Calculated properties

We ran ωB97M-V/SMD//B3LYP-D4 on the first transition state in the aqueous cleavage of the Si-N bond of Si(OSi(OH)3)(OH)2-NHSiH3 (a cluster model of nitride with silica on it) by water (helped by H3PO4) (3 further explicit waters, etchant at 1 mol/L, associative path; at this point: Si-O forms) and found that its Si-N Wiberg bond order (bond to the leaving group) is 0.53, its intrinsic atomic orbital charge on the central Si is 1.89 e, its intrinsic atomic orbital charge on the leaving N is -0.95 e and its Si-O Wiberg bond order (forming bond) is 0.18.

When the intermediate in the aqueous cleavage of the Si-N bond of Si(NHSiH3)2(OH)-NHSiH3 (a cluster model of silicon nitride) by H2F3⁻ (3 further explicit waters, etchant at 1 mol/L, associative path; at this point: adduct) is calculated with ωB97M-V/SMD//B3LYP-D4, the Si-N Wiberg bond order (bond to the leaving group) is 0.44, the intrinsic atomic orbital charge on the central Si is 1.78 e, the intrinsic atomic orbital charge on the leaving N is -0.95 e and the Si-F Wiberg bond order (new bond) is 0.45.

When the first transition state in the aqueous cleavage of the Si-N bond of SiH-NH at a corner of the cage Si4(NH)6, whose other corners bear H (a cluster model of silicon nitride) by water (3 further explicit waters, in pure water, associative path; at this point: Si-O forms and H transfer) is calculated with ωB97M-V/SMD//B3LYP-D4, the Si-N Wiberg bond order (bond to the leaving group) is 0.53, the intrinsic atomic orbital charge on the central Si is 1.47 e, the intrinsic atomic orbital charge on the leaving N is -0.95 e and the Si-O Wiberg bond order (forming bond) is 0.15.

We ran ωB97M-V/SMD//B3LYP-D4 on the second transition state in the aqueous cleavage of the Si-N bond of Si(OH)2F-NHSiH3 (a cluster model of silicon nitride) by HF with H3O⁺ (3 further explicit waters, etchant at 1 mol/L, its parts already together, associative path; at this point: Si-N breaks) and found that its Si-N Wiberg bond order (bond to the leaving group) is 0.12, its intrinsic atomic orbital charge on the central Si is 2.03 e and its intrinsic atomic orbital charge on the leaving N is -1.00 e.

When the second transition state in the aqueous cleavage of the Si-N bond of SiF3-N(SiH3)2 (a cluster model of silicon nitride) by H3PO4 with H3O⁺ (3 further explicit waters, etchant at 1 mol/L, its parts already together, associative path; at this point: H transfer) is calculated with ωB97M-V/SMD//B3LYP-D4, the Si-N Wiberg bond order (bond to the leaving group) is 0.62, the intrinsic atomic orbital charge on the central Si is 1.99 e and the intrinsic atomic orbital charge on the leaving N is -1.22 e.

When the first intermediate in the aqueous cleavage of the Si-N bond of SiH2(NH2)-NHSiH3 (a cluster model of hydrogen-rich nitride or polysilazane) by HF with H3O⁺ (3 further explicit waters, etchant at 1 mol/L, its parts already together, associative path; at this point: adduct) is calculated with ωB97M-V/SMD//B3LYP-D4, the Si-N Wiberg bond order (bond to the leaving group) is 0.78, the intrinsic atomic orbital charge on the central Si is 1.24 e, the intrinsic atomic orbital charge on the leaving N is -1.17 e and the Si-O Wiberg bond order (new bond) is 0.35.

We ran ωB97M-V/SMD//B3LYP-D4 on the TS3 structure on the Si–N cleavage pathway of Si(CH₃)₂(NH₂)-NHSiH₃ (a molecular model of SiCN) reacting with HF in water (3 further explicit waters, etchant at 1 mol/L, associative path; at this point: Si-N breaks and H transfer) and found that its Si-N Wiberg bond order (bond to the leaving group) is 0.32, its intrinsic atomic orbital charge on the central Si is 1.65 e and its intrinsic atomic orbital charge on the leaving N is -0.95 e.

When the first transition state in the aqueous cleavage of the Si-N bond of Si(OH)3-NH2 (a cluster model of silicon nitride) by two HF (3 further explicit waters, etchant at 1 mol/L, its parts already together, associative path; at this point: Si-F forms and H transfer) is calculated with ωB97M-V/SMD//B3LYP-D4, the Si-N Wiberg bond order (bond to the leaving group) is 0.50, the intrinsic atomic orbital charge on the central Si is 1.91 e, the intrinsic atomic orbital charge on the leaving N is -0.78 e and the Si-F Wiberg bond order (forming bond) is 0.18.